First-principles data

Al-doped a-Ti0.62(Si,Ge)0.38/Si0.5Ge0.5 interface (sample 4, dopant on Si site 4 of the film, next to 6 Ti, 2 Ge and 2 Si); a tunnelling model on HSE06 + spin-orbit coupling; log base 10 of the area-specific contact resistance in Ω cm² -8.89